Relaxed structures from a DFT study of TaCl5 adsorbed on bare GaN(10-10)

They can include metastable forms and reference structures, such as a clean host or a free molecule. Learned potentials proposed many of the starting structures, and made any amorphous part.

A slab (Cl5Ga48N48Ta), relaxed in r2SCAN+rVV10 with the first 48 atoms held:
102
Lattice="10.8451 0 0 -4.9375 9.0948 0 0 0 30" pbc="T T F"
N 8.517 0.959 5
N 0.464 2.475 5
N 3.256 3.991 5
N 6.048 5.507 5
N -2.005 7.022 5
N 0.787 8.538 5
Ga 1.319 0.9 5.248
Ga 4.111 2.416 5.248
Ga 6.903 3.932 5.249
Ga -1.15 5.448 5.248
Ga 1.642 6.963 5.248
Ga 4.434 8.479 5.248
Ga 6.825 0.746 5.797
Ga -1.228 2.262 5.797
Ga 1.564 3.777 5.797
Ga 4.356 5.293 5.797
Ga -3.697 6.809 5.797
Ga -0.904 8.325 5.797
N 3.105 0.939 5.881
N 5.897 2.455 5.882
N -2.155 3.97 5.882
N 0.637 5.486 5.881
N 3.429 7.002 5.881
N -4.624 8.518 5.881
N 7.118 0.207 7.729
N -0.935 1.723 7.729
N 1.857 3.238 7.729
N 4.649 4.754 7.729
N -3.404 6.27 7.729
N -0.612 7.786 7.729
Ga -0.011 0.02 7.779
Ga 2.781 1.536 7.779
Ga 5.574 3.052 7.779
Ga -2.48 4.567 7.779
Ga 0.313 6.083 7.779
Ga 3.105 7.599 7.779
N 1.699 0.199 8.649
Ga 8.215 1.515 8.622
N 4.491 1.715 8.649
Ga 0.163 3.03 8.622
N 7.283 3.232 8.65
Ga 2.955 4.546 8.622
N -0.769 4.747 8.649
Ga 5.747 6.062 8.622
N 2.023 6.262 8.649
Ga -2.306 7.577 8.622
N 4.815 7.778 8.649
Ga 0.486 9.093 8.622
Ga 1.408 0.787 10.467
N 8.515 0.962 10.482
Ga 4.173 2.267 10.528
N 0.456 2.476 10.478
Ga 6.961 3.783 10.507
N 3.255 3.991 10.492
Ga -1.059 5.31 10.505
N 6.046 5.508 10.484
Ga 1.727 6.83 10.52
N -1.993 7.022 10.462
Ga 4.482 8.339 10.47
N 0.79 8.545 10.481
N -4.612 8.51 11.303
Ga 6.81 0.779 11.382
Ga 9.576 2.332 11.357
N 5.865 2.474 11.413
Ga 1.538 3.8 11.376
N 8.657 4.016 11.369
Ga 4.35 5.322 11.374
N 0.64 5.516 11.397
Ga -3.664 6.797 11.371
N 3.444 7.047 11.446
Ga -0.925 8.343 11.363
N 3.049 0.945 11.457
Ga 10.8 0.051 13.008
N 9.906 1.722 13.199
N -3.367 6.274 13.233
N -0.615 7.782 13.197
N 7.132 0.186 13.265
Ga 5.584 3.003 13.35
N 1.858 3.184 13.253
Ga 8.384 4.518 13.307
N 4.664 4.75 13.27
Ga 0.328 6.058 13.325
Ga 2.779 1.493 13.374
Ga 3.111 7.587 13.358
Ga 5.341 0.106 13.924
Ga 2.87 4.661 13.892
Ga 8.152 1.628 14.047
Ga 5.76 6.103 14.016
Ga 0.089 3.148 14.053
N 7.274 3.232 14.111
N -0.774 4.755 14.063
N 2.045 6.258 14.125
N 4.463 1.685 14.153
Ga -2.235 7.505 14.186
N 4.922 7.88 14.166
N 1.499 0.07 14.319
Ta 6.012 8.808 15.672
Cl 0.532 2.229 16.122
Cl 8.69 0.634 16.18
Cl -1.463 7.445 16.227
Cl 6.133 6.309 16.256
Cl -4.317 8.787 17.927
